V2PtS4Se2 (space group P3m1) by DFT-LDA => DOS within ~0.2 eV of E_F 0.482 states/eV per atom, degree of spin polarisation around E_F 36.00 %, largest atomic spin magnetic moment 1.002 μB
HfPtNiCu (space group Pmmm) by mBEEF => DOS within ~0.2 eV of E_F 0.682 states/eV per atom, mean Fermi speed 3.280 10⁵ m/s
Pd3Bi (space group Pmmn, No. 59), fixed Pd3Sn cell by hybrid DFT (HSE06) => DOS within ~0.2 eV of E_F 0.412 states/eV per atom
W3VCN (space group Imm2, No. 44), under biaxial strain of +3% in the (010) plane, other dimensions fixed by optB86b-vdW => DOS within ~0.2 eV of E_F 0.446 states/eV per atom
Au3Zn (space group Cmmm, No. 65), fixed Au3Ag cell by DFT (r2SCAN) => DOS within ~0.2 eV of E_F 0.254 states/eV per atom, isotropically averaged Drude plasma energy 7.622 eV, (ρλ)_avg over directions 10.41 10⁻¹⁶ Ω m²
CdNbAu2 (space group P4/mmm, No. 123) by optB86b-vdW => DOS within ~0.2 eV of E_F 0.625 states/eV per atom, mean Fermi speed 5.926 10⁵ m/s
PtZn2Ga (space group P4/mmm) by DFT (PBEsol) => DOS within ~0.2 eV of E_F 0.234 states/eV per atom, isotropic shear modulus μ (Hill approximation) 35.83 GPa, isotropic Young's modulus in the Voigt–Reuss–Hill (VRH) scheme 98.58 GPa, C11 134.3 GPa, C12 129.2 GPa, C13 101.2 GPa
Ni2CuSn (space group P63/mmc, No. 194) by DFT (PBEsol) => DOS within ~0.2 eV of E_F 0.634 states/eV per atom, isotropic shear modulus μ (Hill approximation) 35.47 GPa, isotropic Young's modulus in the Voigt–Reuss–Hill (VRH) scheme 98.76 GPa, C11 239.4 GPa, C12 157.2 GPa, C13 77.17 GPa
AuMg3Zn2 (space group Amm2, No. 38) by DFT-LDA => DOS within ~0.2 eV of E_F 0.228 states/eV per atom, isotropic shear modulus μ (Hill approximation) 46.56 GPa, isotropic Young's modulus in the Voigt–Reuss–Hill (VRH) scheme 117.7 GPa, Hill-averaged Poisson ratio 0.264, polycrystalline longitudinal sound velocity 4.613 km/s, v_t (polycrystal) 2.611 km/s
Ti4Ag (space group I4/mmm, No. 139) by r²SCAN+SOC => DOS within ~0.2 eV of E_F 1.215 states/eV per atom
Hf3VC4 (space group Pmmm, No. 47), fixed Hf3TaC4 cell by r²SCAN-L => DOS within ~0.2 eV of E_F 0.330 states/eV per atom
Nb3Ru (space group Pm-3n, No. 223) by mBEEF => DOS within ~0.2 eV of E_F 0.675 states/eV per atom
Ti2VC (space group P63/mmc, No. 194) by r²SCAN+D3(BJ) => DOS within ~0.2 eV of E_F 0.991 states/eV per atom
Ta3NbAsN3 (space group Cm, No. 8) by MS1 => DOS within ~0.2 eV of E_F 0.068 states/eV per atom
cobalt monosilicide (CoSi) (space group Pnma, No. 62), (001)-plane biaxial strain: -1.2% by SG4 => DOS within ~0.2 eV of E_F 0.550 states/eV per atom, strain energy E_s 3.660 meV per atom, direction-averaged in-plane stress σ_ip (positive for tension) -4.486 GPa
CaBi2 (space group P21/m, No. 11), fixed CaSb2 cell by DFT (PBEsol) => DOS within ~0.2 eV of E_F 0.316 states/eV per atom